DFT (PBEsol) run on francium antimonide (Fr2Sb3) (Fmmm, no. 69) (remark: doubtful: the gap is so narrow that the bands may be inverted) finished: average electron effective mass = 0.48 m_e
DFT (PBEsol) run on Ba2UMnS4O2 (I4/mmm) finished: formation energy from the elements = -2.0 eV/atom